Ga–O bond cleavage in Ga(OH)<sub>2</sub>(H<sub>2</sub>O)-OGa(OH)<sub>2</sub>(H<sub>2</sub>O) (a cluster model of Ga<sub>2</sub>O<sub>3</sub>) by HCl in aqueous solution, 3 additional explicit water molecules, 1 M preassociated etchant, incoming ligand binds to the metal first by ωB97M-V/SMD//B3LYP-D4 (remark: this method missed its lab check; includes the metal's uptake of water; the metal may hold too few waters; forms with a further bridge, which can be much lower, were left out) => electronic energy ΔE of the prereaction complex referenced to the free reactants -106.3 kJ/mol, electronic energy ΔE of the first TS (formation of the gallium-chlorine bond) with the isolated reactants as zero -93.1 kJ/mol, E<sub>el</sub>(intermediate) − E<sub>el</sub>(separated reactants) with the bond intact and a new non-H2O ligand on the metal -119.6 kJ/mol, electronic energy change from the isolated reactants to transition state 2 (Ga-O bond dissociation) -94.7 kJ/mol, ΔE<sub>elec</sub> of the product complex vs. separated reactants -108.2 kJ/mol
aqueous cleavage of the Sn-O bond of Sn(CH3)(OH)2-OSn(OH)2CH3 (a cluster model of a tin-oxo resist) by water, neat H₂O, hydrolytic route, 3 added explicit H₂O by ωB97M-V/SMD//B3LYP-D4 (remark: this method missed its lab check; includes the metal's uptake of water; the metal may hold too few waters; forms with a further bridge, which can be much lower, were left out) => electronic energy ΔE of the prereaction complex referenced to the free reactants -55.1 kJ/mol, E<sub>el</sub>(TS) − ΣE_el(isolated reactants) for Sn–O cleavage -39.0 kJ/mol, ΔE<sub>elec</sub> of the product complex vs. separated reactants -48.0 kJ/mol
aqueous cleavage of the Si-O bond of Si(OSi(OH)3)(OH)2-OSi(OH)3 (a cluster model of SiO2) by HF2⁻, 3 additional explicit H₂O, etchant at 1 mol L⁻¹, associative reaction path by ωB97M-V/SMD//B3LYP-D4 (remark: this method missed its lab check) => electronic energy ΔE of the prereaction complex referenced to the free reactants -85.9 kJ/mol, electronic energy ΔE of transition state 1 (hydrogen transfer and Si–F bond formation) referenced to the free reactants -54.6 kJ/mol, electronic energy of adduct IM1 with respect to the separated reactants -73.6 kJ/mol, electronic energy of the second saddle point (H transfer) relative to the separated-reactant asymptote -55.6 kJ/mol, ΔE<sub>elec</sub> of INT2 (adduct) vs. separated reactants -56.8 kJ/mol, TS3 electronic energy (Si-O bond breaks, vs. free reactants) -53.6 kJ/mol
the aqueous cleavage of the Si-Si bond of Si(OH)2F-SiH3 (a cluster model of silicon) by F⁻, 3 further explicit waters, etchant at 1 mol/L, associative path by ωB97M-V/SMD//B3LYP-D4 (remark: this method missed its lab check) => electronic energy ΔE of the prereaction complex referenced to the free reactants -59.5 kJ/mol, electronic energy ΔE of the first TS (formation of the silicon-fluorine bond) with the isolated reactants as zero -53.1 kJ/mol, electronic energy of adduct IM1 with respect to the separated reactants -77.9 kJ/mol, E<sub>elec</sub> of the Si–Si cleavage transition state TS2 relative to the sum of the isolated reactant energies -16.8 kJ/mol, INT2 electronic energy relative to infinitely separated reactants (bond broken, new substituent on the central atom) -37.6 kJ/mol, electronic energy of TS3 (H transfer) relative to the separated reactants -32.3 kJ/mol
neutral Si–O bond hydrolysis in Si(OH)<sub>3</sub>–OSiH<sub>3</sub> (SiO<sub>2</sub> cluster model) in water, 2 additional explicit water molecules, pure water, associative mechanism by ωB97M-V/SMD//B3LYP-D4 (remark: this method missed its lab check) => electronic energy ΔE of the prereaction complex referenced to the free reactants -45.0 kJ/mol, electronic energy ΔE of the first TS (formation of the silicon-oxygen bond) with the isolated reactants as zero -8.7 kJ/mol, electronic energy of the adduct intermediate relative to the separated reactants -11.2 kJ/mol, electronic energy of TS2 (Si–O bond cleavage and 3 H transfers) relative to separated reactants 30.0 kJ/mol, ΔE<sub>elec</sub> of the product complex vs. separated reactants -32.8 kJ/mol
breaking of the Y-O bond in a cluster model of Y<sub>2</sub>O<sub>3</sub>, YCl<sub>2</sub>(H<sub>2</sub>O)-OY(OH)<sub>2</sub>(H<sub>2</sub>O), by HF with H<sub>3</sub>O⁺ participation in the aqueous phase, 3 additional explicit water molecules, 1 M preassociated etchant, incoming ligand binds to the metal first by ωB97M-V/SMD//B3LYP-D4 (remark: this method missed its lab check; includes the metal's uptake of water; the metal may hold too few waters; forms with a further bridge, which can be much lower, were left out) => electronic energy ΔE of the prereaction complex referenced to the free reactants -296.5 kJ/mol, electronic energy ΔE of the first TS (formation of the yttrium-fluorine bond) with the isolated reactants as zero -277.2 kJ/mol, E<sub>el</sub>(intermediate) − E<sub>el</sub>(separated reactants) with the bond intact and a new non-H2O ligand on the metal -308.3 kJ/mol, electronic energy change from the isolated reactants to transition state 2 (Y-O bond dissociation) -253.3 kJ/mol, ΔE<sub>elec</sub> of the product complex vs. separated reactants -256.5 kJ/mol
acid hydrolysis of the Si–N bond in the silicon nitride cluster model SiF<sub>3</sub>-N(SiH<sub>3</sub>)<sub>2</sub> by H<sub>3</sub>O⁺ in aqueous solution, 3 additional explicit H₂O, etchant at 1 mol L⁻¹, associative reaction path by ωB97M-V/SMD//B3LYP-D4 (remark: this method missed its lab check) => electronic energy ΔE of the prereaction complex referenced to the free reactants -26.9 kJ/mol, electronic energy ΔE of the first TS (formation of the silicon-oxygen bond) with the isolated reactants as zero -10.1 kJ/mol, electronic energy of adduct IM1 with respect to the separated reactants -24.2 kJ/mol, TS2 electronic energy (2 × H transfer, vs. free reactants) -9.5 kJ/mol, ΔE<sub>elec</sub> of INT2 (adduct) vs. separated reactants -20.4 kJ/mol, electronic energy of TS3 (H transfer) relative to the separated reactants -2.2 kJ/mol
aqueous cleavage of the Si-O bond of Si(CH2SiH3)(OH)2-OSiH3 (a cluster model of a low-k film or a silane's monolayer) by F⁻, 3 additional explicit H₂O, etchant at 1 mol L⁻¹, associative reaction path by ωB97M-V/SMD//B3LYP-D4 (remark: this method missed its lab check) => electronic energy ΔE of the prereaction complex referenced to the free reactants -58.9 kJ/mol, electronic energy ΔE of the first TS (formation of the silicon-fluorine bond) with the isolated reactants as zero -35.5 kJ/mol, electronic energy of the adduct intermediate relative to the separated reactants -46.7 kJ/mol, electronic energy change from the isolated reactants to transition state 2 (Si-O bond dissociation) -17.8 kJ/mol, ΔE<sub>elec</sub> of the product complex vs. separated reactants -37.9 kJ/mol
H<sub>3</sub>O⁺-mediated Si–O bond hydrolysis in Si(OH)<sub>3</sub>–OSi(OH)<sub>3</sub> (SiO<sub>2</sub> cluster model) in aqueous solution, 2 additional explicit H₂O, etchant at 1 mol L⁻¹, associative reaction path by ωB97M-V/SMD//B3LYP-D4 (remark: this method missed its lab check; probably too high, as the hydronium must stay beside the bond) => electronic energy ΔE of the prereaction complex referenced to the free reactants -49.3 kJ/mol, electronic energy ΔE of transition state 1 (hydrogen transfer and Si–O bond formation) referenced to the free reactants 18.0 kJ/mol, electronic energy of the adduct intermediate relative to the separated reactants 14.5 kJ/mol, relative electronic energy of transition state 2 (Si-O scission and H transfer, separated reactants as zero) 22.0 kJ/mol, ΔE<sub>elec</sub> of the product complex vs. separated reactants -30.8 kJ/mol
aqueous cleavage of the Si-O bond of Si(CH3)3-OSi(OH)3 (a cluster model of a silylated oxide or low-k film) by water (helped by H3PO4), 3 extra explicit H2O, [etchant] = 1 M, direct route, no adduct by ωB97M-V/SMD//B3LYP-D4 (remark: this method missed its lab check) => electronic energy ΔE of the prereaction complex referenced to the free reactants -46.8 kJ/mol, electronic energy of the transition state relative to the separated reactants (Si-O forms, Si-O breaks and 2 H transfers) 19.9 kJ/mol, ΔE<sub>elec</sub> of the product complex vs. separated reactants -40.5 kJ/mol
the aqueous cleavage of the Si-C bond of Si(OH)3-CH3 (a cluster model of a low-k organosilicate) by water, 3 further explicit waters, in pure water, associative path by ωB97M-V/SMD//B3LYP-D4 (remark: this method missed its lab check) => electronic energy ΔE of the prereaction complex referenced to the free reactants -41.8 kJ/mol, relative electronic energy of TS1 (Si–O formation and 2 H transfers, separated reactants taken as zero) 55.9 kJ/mol, electronic energy of the adduct intermediate relative to the separated reactants 52.2 kJ/mol, relative electronic energy of transition state 2 (Si-C scission and H transfer, separated reactants as zero) 151.3 kJ/mol, ΔE<sub>elec</sub> of the product complex vs. separated reactants -117.4 kJ/mol
Si nitride Si-N scission by H<sub>2</sub>SO<sub>4</sub> (Si(NH<sub>2</sub>)<sub>3</sub>-N(SiH<sub>3</sub>)<sub>2</sub> cluster, aqueous phase), 1 M pre-complexed etchant, +3 explicit H2O, associative route by ωB97M-V/SMD//B3LYP-D4 (remark: this method missed its lab check) => electronic energy ΔE of the prereaction complex referenced to the free reactants -96.5 kJ/mol, electronic energy ΔE of the first TS (formation of the silicon-oxygen bond) with the isolated reactants as zero -89.0 kJ/mol, electronic energy of adduct IM1 with respect to the separated reactants -119.0 kJ/mol, electronic energy of the second saddle point (H transfer) relative to the separated-reactant asymptote -117.5 kJ/mol, ΔE<sub>elec</sub> of INT2 (adduct) vs. separated reactants -169.4 kJ/mol, electronic energy of TS3 (H transfer) relative to the separated reactants -160.1 kJ/mol
aqueous oxidation of the Si-P bond of SiH2(OH)-PH2 (a cluster model of phosphorus-doped silicon) by HO2⁻, 3 additional explicit water molecules, 1 M etchant, stepwise oxidation by ωB97M-V/SMD//B3LYP-D4 (remark: this method missed its lab check) => electronic energy ΔE of the prereaction complex referenced to the free reactants -65.9 kJ/mol, electronic energy ΔE of the first TS (formation of the silicon-oxygen bond) with the isolated reactants as zero -38.4 kJ/mol, electronic energy of the adduct intermediate relative to the separated reactants -67.1 kJ/mol, electronic energy of the second transition state relative to the separated reactants (P-O forms, Si-P breaks, O-O breaks and H transfer) -27.7 kJ/mol, ΔE<sub>elec</sub> of the product complex vs. separated reactants -473.2 kJ/mol
the aqueous cleavage of the Si-N bond of SiH-NH at a corner of the cage Si4(NH)6, whose other corners bear H (a cluster model of silicon nitride) by H3PO4, 3 further explicit waters, etchant at 1 mol/L, direct path with no adduct by ωB97M-V/SMD//B3LYP-D4 (remark: this method missed its lab check) => electronic energy ΔE of the prereaction complex referenced to the free reactants -68.2 kJ/mol, electronic energy of the transition state relative to the separated reactants (Si-O forms, Si-N breaks and 3 H transfers) -55.8 kJ/mol, ΔE<sub>elec</sub> of the product complex vs. separated reactants -184.6 kJ/mol
Si–N bond cleavage by F⁻ in the silicon nitride cluster model Si(NHSiH<sub>3</sub>)<sub>2</sub>(OH)-NHSiH<sub>3</sub> in aqueous solution, 3 additional explicit H₂O, etchant at 1 mol L⁻¹, associative reaction path by ωB97M-V/SMD//B3LYP-D4 (remark: this method missed its lab check) => electronic energy ΔE of the prereaction complex referenced to the free reactants -53.1 kJ/mol, electronic energy ΔE of the first TS (formation of the silicon-fluorine bond) with the isolated reactants as zero -27.7 kJ/mol, electronic energy of adduct IM1 with respect to the separated reactants -53.9 kJ/mol, electronic energy of the second saddle point (H transfer) relative to the separated-reactant asymptote -12.6 kJ/mol, ΔE<sub>elec</sub> of INT2 (adduct) vs. separated reactants -18.8 kJ/mol, TS3 electronic energy referenced to the free reactants (Si-N bond-breaking and H-transfer step) -6.0 kJ/mol
the aqueous cleavage of the Si-As bond of Si(OH)3-AsH2 (a cluster model of arsenic-doped silicon) by HF, 3 further explicit waters, etchant at 1 mol/L, associative path by ωB97M-V/SMD//B3LYP-D4 (remark: this method missed its lab check) => electronic energy ΔE of the prereaction complex referenced to the free reactants -31.0 kJ/mol, electronic energy ΔE of the first TS (formation of the silicon-fluorine bond) with the isolated reactants as zero -3.0 kJ/mol, electronic energy of adduct IM1 with respect to the separated reactants -32.9 kJ/mol, electronic energy change from the isolated reactants to transition state 2 (Si-As bond dissociation) -10.2 kJ/mol, INT2 electronic energy relative to infinitely separated reactants (bond broken, new substituent on the central atom) -21.3 kJ/mol, ΔE<sub>elec</sub> of the third TS (2 H transfers) relative to the isolated reactants -18.4 kJ/mol
oxidative attack by aqueous Br<sub>2</sub> on the Ge–H bond of the Ge model cluster GeH(GeH<sub>3</sub>)<sub>2</sub>-H, 3 further explicit waters, etchant at 1 mol/L by ωB97M-V/SMD//B3LYP-D4 (remark: this method missed its lab check) => electronic energy ΔE of the prereaction complex referenced to the free reactants -0.3 kJ/mol, ΔE<sub>elec</sub> of the product complex vs. separated reactants -278.3 kJ/mol
aqueous cleavage of the Si-C bond of Si(OH)3-CH2NH2 (a cluster model of a low-k film, as made or after a plasma) by F⁻, 3 additional explicit H₂O, etchant at 1 mol L⁻¹, associative reaction path by ωB97M-V/SMD//B3LYP-D4 (remark: this method missed its lab check) => electronic energy ΔE of the prereaction complex referenced to the free reactants -74.9 kJ/mol, electronic energy ΔE of the first TS (formation of the silicon-fluorine bond) with the isolated reactants as zero -11.9 kJ/mol, electronic energy of the adduct intermediate relative to the separated reactants -23.0 kJ/mol, relative electronic energy of transition state 2 (Si-C scission and H transfer, separated reactants as zero) 42.3 kJ/mol, ΔE<sub>elec</sub> of the product complex vs. separated reactants -153.7 kJ/mol
Si nitride Si-N scission by H<sub>3</sub>PO<sub>4</sub> (Si(NHSiH<sub>3</sub>)<sub>2</sub>(NH<sub>2</sub>)-NHSiH<sub>3</sub> cluster, aqueous phase), 3 additional explicit H₂O, etchant at 1 mol L⁻¹, associative reaction path by ωB97M-V/SMD//B3LYP-D4 (remark: this method missed its lab check) => electronic energy ΔE of the prereaction complex referenced to the free reactants -77.4 kJ/mol, electronic energy ΔE of the first TS (formation of the silicon-oxygen bond) with the isolated reactants as zero -66.0 kJ/mol, electronic energy of adduct IM1 with respect to the separated reactants -103.9 kJ/mol, electronic energy of the second saddle point (H transfer) relative to the separated-reactant asymptote -97.2 kJ/mol, ΔE<sub>elec</sub> of INT2 (adduct) vs. separated reactants -108.6 kJ/mol, TS3 electronic energy (Si-N bond breaks, vs. free reactants) -87.0 kJ/mol
SiH<sub>2</sub>(OH)-Ge(SiH<sub>3</sub>)<sub>3</sub> + HO<sub>2</sub>⁻ reaction in aqueous solution (Si–Ge bond oxidation, SiGe cluster model), 3 additional explicit water molecules, 1 M etchant, stepwise oxidation by ωB97M-V/SMD//B3LYP-D4 (remark: this method missed its lab check) => electronic energy ΔE of the prereaction complex referenced to the free reactants -76.9 kJ/mol, electronic energy ΔE of the first TS (formation of the silicon-oxygen bond) with the isolated reactants as zero -46.3 kJ/mol, electronic energy of the adduct intermediate relative to the separated reactants -78.4 kJ/mol, electronic energy of the second transition state relative to the separated reactants (Ge-O forms, Si-Ge breaks, O-O breaks and H transfer) -57.5 kJ/mol, ΔE<sub>elec</sub> of the product complex vs. separated reactants -502.3 kJ/mol
aqueous cleavage of the Zn-O bond of Zn(OH)(H2O)2-OIn(OH)2(H2O) (a cluster model of an oxide of In, Ga, Zn or Sn, such as IGZO or ITO) by H2O2 (keeping its O-O bond), explicit solvation by 3 further H2O, 1 mol dm⁻³ etchant, mechanism in which the metal first coordinates the new ligand by ωB97M-V/SMD//B3LYP-D4 (remark: this method missed its lab check; includes the metal's uptake of water; the metal may hold too few waters; forms with a further bridge, which can be much lower, were left out) => electronic energy ΔE of the prereaction complex referenced to the free reactants -77.7 kJ/mol, relative electronic energy of TS1 (Zn–O formation and 2 H transfers, separated reactants taken as zero) -40.0 kJ/mol, E<sub>el</sub>(intermediate) − E<sub>el</sub>(separated reactants) with the bond intact and a new non-H2O ligand on the metal -76.7 kJ/mol, electronic energy change from the isolated reactants to transition state 2 (Zn-O bond dissociation) -43.6 kJ/mol, ΔE<sub>elec</sub> of the product complex vs. separated reactants -59.4 kJ/mol
Si–N bond rupture in the Si(OSiH<sub>3</sub>)<sub>3</sub>-NHSiH<sub>3</sub> cluster model of silicon oxynitride on reaction with H2O in aqueous medium, 3 additional explicit water molecules, pure water, associative mechanism by ωB97M-V/SMD//B3LYP-D4 (remark: this method missed its lab check) => electronic energy ΔE of the prereaction complex referenced to the free reactants -27.6 kJ/mol, electronic energy ΔE of the first TS (formation of the silicon-oxygen bond) with the isolated reactants as zero -9.6 kJ/mol, electronic energy of adduct IM1 with respect to the separated reactants -12.7 kJ/mol, electronic energy of the second saddle point (H transfer) relative to the separated-reactant asymptote 20.2 kJ/mol, ΔE<sub>elec</sub> of INT2 (adduct) vs. separated reactants 4.7 kJ/mol, electronic energy of TS3 (H transfer) relative to the separated reactants 11.1 kJ/mol
F⁻-mediated splitting of Si(OH)<sub>3</sub>-OSiH<sub>3</sub> (SiO<sub>2</sub> model cluster) at its Si–O bond under aqueous conditions, 6 additional explicit H₂O, etchant at 1 mol L⁻¹, associative reaction path by ωB97M-V/SMD//B3LYP-D4 (remark: this method missed its lab check) => electronic energy ΔE of the prereaction complex referenced to the free reactants -64.3 kJ/mol, electronic energy ΔE of the first TS (formation of the silicon-fluorine bond) with the isolated reactants as zero -38.9 kJ/mol, electronic energy of the adduct intermediate relative to the separated reactants -66.5 kJ/mol, electronic energy change from the isolated reactants to transition state 2 (Si-O bond dissociation) -18.7 kJ/mol, ΔE<sub>elec</sub> of the product complex vs. separated reactants -46.4 kJ/mol
Si nitride Si-N scission by H<sub>3</sub>PO<sub>4</sub> (Si(NH<sub>2</sub>)<sub>3</sub>-NHSi(NH<sub>2</sub>)<sub>3</sub> cluster, aqueous phase), 3 additional explicit H₂O, etchant at 1 mol L⁻¹, associative reaction path by ωB97M-V/SMD//B3LYP-D4 (remark: this method missed its lab check) => electronic energy ΔE of the prereaction complex referenced to the free reactants -104.1 kJ/mol, electronic energy ΔE of the first TS (formation of the silicon-oxygen bond) with the isolated reactants as zero -90.6 kJ/mol, electronic energy of adduct IM1 with respect to the separated reactants -160.2 kJ/mol, electronic energy of the second saddle point (H transfer) relative to the separated-reactant asymptote -113.2 kJ/mol, ΔE<sub>elec</sub> of INT2 (adduct) vs. separated reactants -147.1 kJ/mol, TS3 electronic energy (Si-N bond breaks, vs. free reactants) -126.5 kJ/mol